At the r²SCAN level, CSi2 in C2/m shows a density of electronic states g(E) within roughly 0.2 eV on either side of the Fermi level of 0.162 states/eV per atom.

According to HSE12s, Sc3Cu2Zn3 in P-62m has a density of electronic states g(E) within roughly 0.2 eV on either side of the Fermi level of 0.692 states/eV per atom.

At the PBEsol level, Ti2TaRh3 in P4/mmm shows a density of electronic states g(E) within roughly 0.2 eV on either side of the Fermi level of 0.985 states/eV per atom, a direction-averaged Drude plasma frequency of 5.299 eV, an in-plane Drude plasma frequency of 5.223 eV, an intraband plasma frequency ω_p (E ∥ c) of 5.446 eV, a direction-averaged ρλ of 7.806 10⁻¹⁶ Ω m² and a basal-plane ρλ of 7.922 10⁻¹⁶ Ω m².

According to LAK, PbSi3Ge4 in R3m has a density of electronic states g(E) within roughly 0.2 eV on either side of the Fermi level of 0.100 states/eV per atom.

At the LDA level, ZrAlGa2 in P4/mmm shows a density of electronic states g(E) within roughly 0.2 eV on either side of the Fermi level of 0.460 states/eV per atom and a mean Fermi velocity ⟨v_F⟩ of 7.017 10⁵ m/s.

At the vdW-DF-cx level, HfTiCu in P4/nmm shows a density of electronic states g(E) within roughly 0.2 eV on either side of the Fermi level of 0.629 states/eV per atom.

At the LAK level, fluorite-type PtIn2 (ε_biax = +2.4% in the (111) plane, all other strains zero) shows a density of electronic states g(E) within roughly 0.2 eV on either side of the Fermi level of 0.398 states/eV per atom, a mean Fermi velocity ⟨v_F⟩ of 11.01 10⁵ m/s, a strain energy per atom of 13.87 meV atom⁻¹ and a half-trace of the in-plane stress tensor (compression negative) of 4.168 GPa.

According to HSE06, CaZnSn in P63/mmc has a density of electronic states g(E) within roughly 0.2 eV on either side of the Fermi level of 0.159 states/eV per atom.

According to MS2, Ca4Cu in Pm-3m has a density of electronic states g(E) within roughly 0.2 eV on either side of the Fermi level of 0.905 states/eV per atom.

According to LDA, Hf2AlSi2 in Immm (+0.8% biaxial strain in the (010) plane) has a density of electronic states g(E) within roughly 0.2 eV on either side of the Fermi level of 0.416 states/eV per atom.

At the HISS+SOC level, PtRh2 in P-3m1 shows a density of electronic states g(E) within roughly 0.2 eV on either side of the Fermi level of 0.940 states/eV per atom and a mean Fermi velocity ⟨v_F⟩ of 5.284 10⁵ m/s.

At the LDA level, La4GeP in P4/mmm shows a density of electronic states g(E) within roughly 0.2 eV on either side of the Fermi level of 0.806 states/eV per atom.

At the r²SCAN level, Hf4In2CO in P-3m1 shows a density of electronic states g(E) within roughly 0.2 eV on either side of the Fermi level of 0.450 states/eV per atom.

According to PBEsol, Ca3IrC4 in C2/m has a density of electronic states g(E) within roughly 0.2 eV on either side of the Fermi level of 0.242 states/eV per atom, a G_H of 32.47 GPa, a Hill-averaged Young's modulus of 85.43 GPa, a ν_H of 0.316, an aggregate compressional wave velocity V_P of 5.024 km/s and a polycrystalline shear wave velocity of 2.607 km/s.

At the optB88-vdW level, WMoSn in I4/mmm ((001) biaxial strain, ε = +0.5%) shows a density of electronic states g(E) within roughly 0.2 eV on either side of the Fermi level of 0.355 states/eV per atom.

At the r²SCAN level, CoMo3 in Immm (ε_[001] = -0.5%, uniaxial) shows a density of electronic states g(E) within roughly 0.2 eV on either side of the Fermi level of 0.750 states/eV per atom, a mean Fermi velocity ⟨v_F⟩ of 4.560 10⁵ m/s, a spin polarisation near the Fermi level of 6.54 % and a largest local magnetic moment (spin contribution) of 1.840 μ_B.

According to r2SCAN+SOC, Ta2Li in P21/m (at 20 GPa) has a density of electronic states g(E) within roughly 0.2 eV on either side of the Fermi level of 0.788 states/eV per atom.

According to LDA, La4Mg3Ga in R-3m has a density of electronic states g(E) within roughly 0.2 eV on either side of the Fermi level of 0.953 states/eV per atom.

According to PBEsol, MgAlIn2 in I-4m2 has a density of electronic states g(E) within roughly 0.2 eV on either side of the Fermi level of 0.404 states/eV per atom, a mean Fermi velocity ⟨v_F⟩ of 12.52 10⁵ m/s, a G_H of 13.03 GPa, a Hill-averaged Young's modulus of 35.95 GPa, an elastic stiffness coefficient c11 of 64.97 GPa and an elastic stiffness coefficient c12 of 40.16 GPa.

At the LDA level, BaNa2La in P4/mmm (lattice fixed to that of BaCa2La) shows a density of electronic states g(E) within roughly 0.2 eV on either side of the Fermi level of 1.842 states/eV per atom and a mean Fermi velocity ⟨v_F⟩ of 2.249 10⁵ m/s.

At the AM05 level, LaSc2Zn in P4/mmm shows a density of electronic states g(E) within roughly 0.2 eV on either side of the Fermi level of 1.276 states/eV per atom.

According to rev-vdW-DF2, 1T-tantalum(IV) selenide in P-3m1 (ε_[11-20] = +1.6%, uniaxial) has a density of electronic states g(E) within roughly 0.2 eV on either side of the Fermi level of 0.536 states/eV per atom, a mean Fermi velocity ⟨v_F⟩ of 5.119 10⁵ m/s, a strain energy per atom of 2.089 meV atom⁻¹ and a uniaxial normal stress (compression negative) of 1.949 GPa.

At the PBEsol+D3(BJ) level, CsO2F2 in C2/m (remark: doubtful: the average over energy may be far from the value at the Fermi level itself, and can even change the other way) shows a density of electronic states g(E) within roughly 0.2 eV on either side of the Fermi level of 1.076 states/eV per atom.

According to r²SCAN, ScSnTe in P4/nmm (-1% biaxial strain in the (001) plane) has a density of electronic states g(E) within roughly 0.2 eV on either side of the Fermi level of 0.431 states/eV per atom, a strain energy per atom of 2.545 meV atom⁻¹ and a half-trace of the in-plane stress tensor (compression negative) of -1.715 GPa.

According to r²SCAN, NiCu3Ag2 in P-3m1 (ε_[0001] = +2%, uniaxial) has a density of electronic states g(E) within roughly 0.2 eV on either side of the Fermi level of 0.445 states/eV per atom, a strain energy per atom of 2.883 meV atom⁻¹ and a uniaxial normal stress (compression negative) of 3.144 GPa.

According to PBEsol, Y2PtGa3 in Cm has a density of electronic states g(E) within roughly 0.2 eV on either side of the Fermi level of 0.459 states/eV per atom, a G_H of 52.25 GPa, a Hill-averaged Young's modulus of 133.5 GPa, a direction-averaged Drude plasma frequency of 3.359 eV, a direction-averaged ρλ of 20.79 10⁻¹⁶ Ω m² and a ν_H of 0.278.

According to LDA, C49 TiSi2 in Cmcm (+1.5% uniaxial strain along [001]) has a density of electronic states g(E) within roughly 0.2 eV on either side of the Fermi level of 0.263 states/eV per atom, a strain energy per atom of 2.665 meV atom⁻¹ and a uniaxial normal stress (compression negative) of 4.123 GPa.

According to r²SCAN, hexagonal Mn3Ge in P63/mmc (+0.8% biaxial strain in the (0001) plane) has a density of electronic states g(E) within roughly 0.2 eV on either side of the Fermi level of 0.736 states/eV per atom, a spin polarisation near the Fermi level of -32.13 %, a largest local magnetic moment (spin contribution) of 3.618 μ_B, a strain energy per atom of 0.932 meV atom⁻¹ and a half-trace of the in-plane stress tensor (compression negative) of 1.070 GPa. Measurements on unstrained Mn3Ge (hexagonal, P63/mmc) find an ordered moment of 2 μB (for Mn, neutron diffraction).

At the r²SCAN level, BaAs2InS4 in I222 shows a density of electronic states g(E) within roughly 0.2 eV on either side of the Fermi level of 0.206 states/eV per atom.

According to WC, BaAuZn2 in R-3m has a density of electronic states g(E) within roughly 0.2 eV on either side of the Fermi level of 0.694 states/eV per atom and a mean Fermi velocity ⟨v_F⟩ of 5.082 10⁵ m/s.

At the AM05 level, CrB-type vanadium monoboride (ε_[010] = -2.4%, uniaxial) shows a density of electronic states g(E) within roughly 0.2 eV on either side of the Fermi level of 0.290 states/eV per atom, a mean Fermi velocity ⟨v_F⟩ of 3.968 10⁵ m/s, a strain energy per atom of 11.17 meV atom⁻¹ and a uniaxial normal stress (compression negative) of -17.03 GPa.

According to LDA, Sc3Ir2In in P4/mmm has a density of electronic states g(E) within roughly 0.2 eV on either side of the Fermi level of 0.408 states/eV per atom.